Calculated properties

BaBiSbO6 (P312) by WC (remark: doubtful: it includes the strain energy of another functional's geometry) -> formation energy referenced to the P3̄1m phases of BaSb₂O₆ and BaBi₂O₆ 3.051 meV/atom